Simulation summary

MACE-MPA-0 (machine-learned potential) gives the neutral H interstitial in K₃Cu₂O₄ (Cmcm, #63) (36-atom host supercell, chemical potentials taken from the elemental phases) an energy of formation of -0.44 eV.
r²SCAN predicts that S-site P (site 1 of 2) in PbSnSSe (Cm, #8) (1 out of 9) has a mean distance between the dopant and its 6 nearest neighbours of 2.893 Å.
HISS predicts that the La₄Cu₂O(100) surface (I4/mmm, #139) (slab thickness = 9.8 Å) (remark: doubtful: it includes the strain energy of another functional's geometry) has a surface energy γ of 0.90 J/m2.
HSE predicts that CdPbHg₆Se₈ (Pm, #6) has a calculated E_g of 0.54 eV.
rigid-ion Morse (force field) gives Ca2Zr3O8 (C2/m) a lowest zone-centre optic mode frequency (negative when imaginary) of 137.0 cm^-1.
r²SCAN predicts that Ba2Sr2Cu (P4/mmm) has a lattice constant a of 6.272 Å and a unit cell dimension c of 6.407 Å.
HSE predicts that the Y₇Pt₂Se₂(010) surface (Imm2, #44) (slab thickness = 15.1 Å) has a calculated E_g of 0.00 eV.
GGA-PBEsol predicts that the neutral N interstitial in AuAg₃ (I4/mmm, #139) (Au-rich environment, 32 atoms per supercell) (remark: doubtful) has an energy of formation of 3.65 eV.
r²SCAN predicts that Lu substituting for Ti in geikielite (MgTiO3) (R-3) (1 in 8) has a total spin moment per cell of 1 μ_B and a largest single-site spin moment (m_max) of 0.117 μ_B.
HSE gives the (001) surface of KNO2 (P21/c) (10.1 Å film) an average distance from each atom to its closest neighbor of 1.619 Å, a separation of the film's two opposite outermost atomic planes of 8.576 Å and a separation of the closest pair of atoms of 1.235 Å.
r2SCAN+rVV10 predicts that a neutral vacancy on the O sublattice in Rb₄IrO₄ (I4/m, #87) (cell size N_atoms = 36) (remark: not the ground state) has a total spin moment per cell of 8 μ_B and a largest single-site spin moment (m_max) of 1.282 μ_B.
GGA-PBEsol predicts that a neutral Pt-on-Co antisite defect in Co₂Pt (I4/mmm, #139) (Pt-rich environment, 27 atoms per supercell) has an energy of formation of -0.12 eV.
GAM gives the Ag₂CdGeSe₃Te(010) surface (Cm, #8) (slab thickness = 12.6 Å) a calculated E_g of 0.87 eV.
MS-PBEl predicts that the (100) surface of WRhPt (I4mm) (6.9 Å film) has a calculated E_g of 0.00 eV.
r²SCAN predicts that Zr-site Ti in ZrCuGe (Pnma, #62) (1 out of 8) has a D(E) averaged from about 0.4 eV below to about 0.4 eV above E_F of 0.427 states/eV per atom.
rVV10 predicts that a nanosheet of AuI (C2/m, #12) (1L nanosheet) has an ionization potential of 5.03 eV.
HISS+SOC gives a (10-10)-oriented film of MgScCu₂ (thickness ≈ 11 Å, indices referred to the ordered cell) a calculated E_g of 0.00 eV.
MACE-MPA-0 (machine-learned potential) predicts that the ScNiP(001) surface (Pnma, #62) (slab thickness = 14.0 Å) has a surface energy γ of 1.82 J/m2.
r²SCAN predicts that Al₁₁SiAs₄Sb₈ (Cm, #8) has a lattice constant a of 14.68 Å, a lattice parameter b of 8.580 Å and a unit cell dimension c of 12.68 Å.
GGA-PBEsol gives the Heusler ErPd₂Sn(110) surface (slab thickness = 7.1 Å) a D(E) averaged from about 0.2 eV below to about 0.2 eV above E_F of 2.047 states/eV per atom, a spin polarization around the Fermi energy of -76.54 % and a largest single-site spin moment (m_max) of 2.634 μ_B.
r²SCAN gives Sc-site Ca in ScAg₂CoF₇ (Imma, #74) (1 out of 4) (remark: not the ground state) a lattice constant a of 7.483 Å, a lattice parameter b of 10.69 Å, a unit cell dimension c of 7.735 Å and a mean distance between the dopant and its 6 nearest neighbours of 2.248 Å.
r²SCAN gives Nb-site Zr in TaNbN₂ (Imm2, #44) (11.1% Zr substitution) a lattice constant a of 2.905 Å, a lattice parameter b of 2.909 Å, a unit cell dimension c of 10.33 Å, a mean distance between the dopant and its 6 nearest neighbours of 2.282 Å and a relative change in volume per atom of 0.599 %.
GGA-PBEsol predicts that Ge₅Si (P2₁, #4) (remark: without LO-TO splitting) has a maximum zone-center phonon frequency (no LO-TO splitting) of 387 cm^-1.
r²SCAN gives Ge-site Bi in a sheet of Ge₂AlTaO₆ (1 out of 6) a ΔE_sub of 2.07 eV.
r²SCAN gives the BaFeTeO₆(11-20) surface (P312, #149) (slab thickness = 7.6 Å) (remark: doubtful) a net spin moment of 0.44 Bohr magnetons per atom.
HSE gives Ba₂ZnIn₃Ga₄ (P-4m2, #115) a D(E) averaged from about 0.4 eV below to about 0.4 eV above E_F of 0.278 states/eV per atom.
GGA-PBEsol predicts that the Zr₅Zn(110) surface (P4/mmm, #123) (slab thickness = 6.7 Å) has a D(E) averaged from about 0.2 eV below to about 0.2 eV above E_F of 1.426 states/eV per atom.
vdW-DF3-opt1 predicts that a neutral Mg-on-Sc antisite defect in MgScPd₆ (P4/mmm, #123) (32-atom host supercell, chemical potentials taken from the elemental phases) (remark: doubtful: it includes the strain energy of another functional's geometry) has an energy of formation of 1.68 eV.
GGA-PBEsol predicts that Al substituting for W in tetragonal WO3 (P4/ncc) (1 in 8) (remark: doubtful: the cell isn't fully relaxed) has a ΔE_sub of 4.65 eV.
HSE gives the (001) surface of LuAlO3 (Pnma) (7.6 Å film) a calculated E_g of 4.86 eV.
BEEF-vdW gives CaMg₈Pd₄ (C2/m, #12) a D(E) averaged from about 0.4 eV below to about 0.4 eV above E_F of 0.417 states/eV per atom.
BEEF-vdW gives Tl-site Cd in BaTl₂S₂ (R-3m, #166) (1 out of 14) a total spin moment per cell of 0.999 μ_B and a largest single-site spin moment (m_max) of 0.142 μ_B.